Simulation summary

At the r²SCAN level, an O atom (bonded to 1 In and 3 Zn; 3.68 Å from the defect) at an O vacancy (charge +2; the missing O was bonded to 1 Ga and 2 Zn; nearest metals Zn at 2.4 Å, Ga at 2.5 Å, Zn at 2.7 Å, Zn at 3.0 Å and Zn at 3.4 Å) in amorphous oxide with a metal composition of In:Ga:Zn = 5:1:3 (remark: not checked against measurements; a learned potential made the glass; includes a lasting rearrangement of the glass; without the cell's charged background, about 0.2 eV higher per unit of positive charge; with the core hole its sign may differ) shows an initial-state O 1s binding-energy shift (relative to its element's mean in the defect-free film) of 0.02 eV and an initial-state O 1s binding-energy shift (relative to the same atom without the defect) of 0.19 eV.